According to PBEsol+DMFT, Sr2LaFe3O9 (space group P-3m1) (+1% biaxial strain in the (0001) plane) has a largest screened d-shell local moment in the paramagnetic phase of 3.993 μB and a maximum instantaneous local moment of a d shell of 4.120 μB.
At the PBEsol+DMFT level, MnGa2BiO8 (space group Cmmm) shows a largest screened d-shell local moment in the paramagnetic phase of 2.327 μB and a maximum instantaneous local moment of a d shell of 2.734 μB.